(110) NiAuSb surface in F-43m, 8.5 Å thick by MACE-MPA-0 (machine-learned potential) => surface energy γ 0.69 J/m2
(001) PdTeI surface in P4$_2$/mmc, 8.4 Å thick by WC (remark: doubtful: it includes the strain energy of another functional's geometry) => surface energy γ 0.22 J/m2
(100) Au$_2$Sr$_4$N surface in I4/mmm, 7.6 Å thick by MACE-MPA-0 (machine-learned potential) => surface energy γ 0.36 J/m2
(101) Al$_4$FeMn surface in P4/mmm, 11.3 Å thick by PBEsol (remark: doubtful) => surface energy γ 2.33 J/m2
(100) B$_5$N$_4$P surface in I-4, 12.1 Å thick by HSE06 => surface energy γ 3.94 J/m2
CaZrP in P4/nmm, (001) surface, 7.7 Å film by HSE06 (remark: doubtful: it includes the strain energy of another functional's geometry) => surface energy γ 0.47 J/m2
(110) MnTaTi$_2$ surface in P4/mmm, 12.6 Å thick by PBEsol => surface energy γ 2.38 J/m2
(010) Ni$_3$Pd surface in C2/m, 6.4 Å thick by r²SCAN => surface energy γ 2.13 J/m2
(11-20) Zr$_2$YN$_3$ surface in P-3m1, 9.8 Å thick by PET-MAD-S 1.6 (machine-learned potential) => surface energy γ 2.64 J/m2
(010) CuAu$_2$ surface in Pnma, 6.0 Å thick by WC (remark: doubtful: it includes the strain energy of another functional's geometry) => surface energy γ 1.61 J/m2
(11-20) BiAuSr surface in P-6m2, 14.3 Å thick by r²SCAN+D3(BJ)-ATM => surface energy γ 0.73 J/m2
(110) Ru$_2$Ti$_3$ surface in P4/mmm, 8.6 Å thick by PBEsol => surface energy γ 2.54 J/m2
(11-20) BiLuO$_3$ surface in R3c, 11.8 Å thick by r²SCAN+D4 => surface energy γ 1.25 J/m2
(010) PdPt$_4$Zr surface in Cmcm, 17.8 Å thick by HSE06 (remark: doubtful: it includes the strain energy of another functional's geometry) => surface energy γ 2.34 J/m2
(010) ordered MoSi$_{1.5}$Ge$_{0.5}$ surface in Amm2, 9.1 Å thick by PBEsol => surface energy γ 2.27 J/m2
(010) TiIn$_2$F$_6$ surface in C2/m, 11.3 Å thick by PBEsol => surface energy γ 0.12 J/m2